Calculations on cubic barium indium niobate (space group Fm-3m) with r²SCAN yield a volume per atom of 14.3 Å³ per atom.
With HSE06, we obtain for monoclinic FeRuO4 (space group P21/c) a volume per atom of 10.4 Å³ per atom.